Computed values

GGA-PBEsol predicts that PtCu6Zn (P-6m2) has a density of states within about 0.4 eV of the Fermi energy of 0.349 states/eV per atom.
HSE predicts that a neutral Ti vacancy (site 3 of 3) in TaTi5C4Si2 (P-3m1) (48-atom cell) has a density of states within about 0.4 eV of the Fermi energy of 0.280 states/eV per atom.
HSE gives a neutral Sn vacancy in Sn4S5 (I4/m) (36-atom cell) a density of states within about 0.4 eV of the Fermi energy of 0.269 states/eV per atom.
r2SCAN+rVV10 predicts that MgCo (Fd-3m, no. 227) has a density of states within about 0.4 eV of the Fermi energy of 0.826 states/eV per atom, a spin polarization near EF of -57.50 % and a largest single-site spin moment (m_max) of 1.923 μ_B.
GGA-PBEsol gives the S_As defect (site 2 of 2) in TaNb3As2P2 (C2, no. 5) (1/8 substitution) a density of states within about 0.4 eV of the Fermi energy of 0.268 states/eV per atom.
mBEEF gives the neutral Pd_Ir defect (4-fold site) in Y2Ir3PdGa4 (P-4m2, no. 115) (30-site supercell) a density of states within about 0.4 eV of the Fermi energy of 0.546 states/eV per atom.
TASK gives PdAu12Ag3 (P4/mmm, no. 123) a density of states within about 0.4 eV of the Fermi energy of 0.274 states/eV per atom.
r²SCAN gives HfSc5Ru4Ni2 (I4/mmm, no. 139) a density of states within about 0.4 eV of the Fermi energy of 0.404 states/eV per atom, a G_VRH of 70.32 GPa, an E_Hill of 182.0 GPa, a maximum zone-centre phonon frequency ω_max of the modelled cell of 302.6 cm-1, an alloy formation enthalpy from the P4/mmm parent compounds Sc3Ru2Ni and Hf3Ru2Ni of -39.76 meV atom⁻¹ and a polycrystalline Poisson's ratio ν (Hill average) of 0.294.
HISS gives Li substituting for Au in SrCa2Au (P4/mmm) (1 in 8) a density of states within about 0.4 eV of the Fermi energy of 0.746 states/eV per atom.
HSE gives the neutral Vac_Si defect (site 1 of 3) in La2RuNi3Si4 (P-4m2, no. 115) (30-site supercell) a density of states within about 0.4 eV of the Fermi energy of 0.356 states/eV per atom.
MS-PBEl gives the neutral Vac_Ge defect (site 3 of 7) in ordered Ge3.5Si1.5C2 (Cm, no. 8) (42-site supercell) a density of states within about 0.4 eV of the Fermi energy of 0.200 states/eV per atom.
r2SCAN+SOC gives Mg3PtPd2Zn3 (P-62m, no. 189) a density of states within about 0.4 eV of the Fermi energy of 0.325 states/eV per atom.
r²SCAN gives the neutral Mo_Co defect (next to 6 Co, 1 Mo, 2 Ni and 3 Ti) in Ti2MoCo6Ni3 (R3m, no. 160) (36-site supercell) a density of states within about 0.4 eV of the Fermi energy of 0.910 states/eV per atom.
GGA-PBEsol predicts that the Sc_Ta defect in TaNi5 (Cmmm, no. 65) (1/6 substitution) has a density of states within about 0.4 eV of the Fermi energy of 0.975 states/eV per atom.
r2SCAN+D3(BJ)+SOC gives a neutral Pd vacancy (next to 4 Al and 8 Pt) in Pt4Pd3Al (I4/mmm) (32-atom cell) a density of states within about 0.4 eV of the Fermi energy of 0.922 states/eV per atom.
r2SCAN+D3(BJ) gives a neutral Sc vacancy in ScPd2Ag (P4/mmm) (32-atom cell) a density of states within about 0.4 eV of the Fermi energy of 0.158 states/eV per atom.
GGA-PBEsol gives MnTi3C2As2 (P3m1, no. 156) a density of states within about 0.4 eV of the Fermi energy of 0.461 states/eV per atom, a spin polarization near EF of 4.49 % and a largest single-site spin moment (m_max) of 1.532 μ_B.
HISS predicts that the Lu_Sc defect in Sc3O (R-3c, no. 167) (1/24 substitution) has a density of states within about 0.4 eV of the Fermi energy of 0.712 states/eV per atom.
r²SCAN predicts that LaGa2Ge2 (P-3m1, no. 164) has a density of states within about 0.4 eV of the Fermi energy of 0.318 states/eV per atom.
HISS predicts that Hf6PdAs2 (P31m) has a density of states within about 0.4 eV of the Fermi energy of 0.422 states/eV per atom.
r2SCAN+D3(BJ) predicts that the neutral Mg_Zn defect (15-fold site) in MgCu6Zn6 (P6/mmm, no. 191) (39-site supercell) has a density of states within about 0.4 eV of the Fermi energy of 0.264 states/eV per atom.
GGA-PBEsol gives MnRhSi (Pnma) a density of states within about 0.4 eV of the Fermi energy of 0.587 states/eV per atom, a spin polarization near EF of -27.28 % and a largest single-site spin moment (m_max) of 3.217 μ_B.
HSE predicts that MgGa12 (Im-3) has a density of states within about 0.4 eV of the Fermi energy of 0.349 states/eV per atom.
r2SCAN+SOC predicts that the Ti_Zr defect in ZrPdAs (P31m, no. 157) (1/9 substitution) has a density of states within about 0.4 eV of the Fermi energy of 0.597 states/eV per atom.
HISS gives a neutral Pt-on-Mo antisite (site 4 of 5) in WMo8Pt3 (P2/m) (24-atom cell) a density of states within about 0.4 eV of the Fermi energy of 0.565 states/eV per atom.
GGA-PBEsol predicts that the neutral Fe_V defect (site 2 of 3) in V6MoFe (P4/mmm, no. 123) (32-site supercell) has a density of states within about 0.4 eV of the Fermi energy of 0.934 states/eV per atom.
GFN1-xTB (tight binding) predicts that ordered Nb3Se0.75S0.25 (Fm-3, no. 202) has a density of states within about 0.4 eV of the Fermi energy of 2.415 states/eV per atom and an alloy formation enthalpy from the Pm-3n parent compounds Nb3S and Nb3Se of -21.19 meV atom⁻¹.
HSE gives the Sc_Ca defect in Ca2Zn7Al (P-4m2, no. 115) (1/8 substitution) a density of states within about 0.4 eV of the Fermi energy of 0.369 states/eV per atom.
r²SCAN predicts that Y4BSe3 (Cmmm) has a density of states within about 0.4 eV of the Fermi energy of 0.269 states/eV per atom, a G_VRH of 54.89 GPa, an E_Hill of 134.1 GPa, a polycrystalline Poisson's ratio ν (Hill average) of 0.222, a longitudinal wave velocity of the polycrystalline aggregate of 5.318 km s⁻¹ and an aggregate shear-wave velocity VS of 3.181 km s⁻¹.
GGA-PBEsol gives the neutral Ge_i defect in AuCu2GeTe4 (I-42m, no. 121) (32-site supercell) a density of states within about 0.4 eV of the Fermi energy of 0.291 states/eV per atom.
MGGAC predicts that Ta4Al3 (P6/mmm, no. 191) has a density of states within about 0.4 eV of the Fermi energy of 0.678 states/eV per atom.
HSE gives the neutral Se_Te defect in ordered InTe0.5Se0.5 (R-3m, no. 166) (28-site supercell) a density of states within about 0.4 eV of the Fermi energy of 0.420 states/eV per atom.